ZrCl4 on an a-SiO2 slab with a surface density of 4.1 F per nm², 0.69 intact molecules per nm²
functional: r2SCAN+rVV10
remark: one small patch, and a learned potential made the glass; the surface is metastable, as it has a lower form
shortest bond from adsorbate Zr to surface F: 2.67 angstrom
largest-magnitude change in Zr-Cl bond length on adsorption (signed): 0.022 angstrom

Zr(NEtMe)4 adsorbed on Si(100)-(2×1), with one F on each dimer atom, 0.42 intact molecules per nm²
functional: r2SCAN+rVV10
remark: partly dissociated, with a bond stretched by over 18%; at best metastable, as a reacted form is lower in r2SCAN+rVV10
shortest bond from adsorbate Zr to surface F: 2.31 angstrom
shortest bond from adsorbate N to surface Si: 1.84 angstrom
largest-magnitude change in Zr-N bond length on adsorption (signed): 0.401 angstrom
largest-magnitude change in C-N bond length on adsorption (signed): 0.037 angstrom
largest-magnitude change in C-H bond length on adsorption (signed): -0.014 angstrom

Zr(NMe2)4 adsorbed on fluorinated wurtzite ZnO(10-10), with 11.9 F per nm², coverage 0.50 per nm², intact
functional: r2SCAN+rVV10
remark: the surface is metastable, as it has a lower form; a bond of the surface opens
shortest bond from adsorbate Zr to surface F: 2.20 angstrom
shortest bond from adsorbate N to surface Zn: 1.93 angstrom
largest-magnitude change in Zr-N bond length on adsorption (signed): 0.246 angstrom
largest-magnitude change in C-N bond length on adsorption (signed): 0.035 angstrom
largest-magnitude change in C-H bond length on adsorption (signed): 0.012 angstrom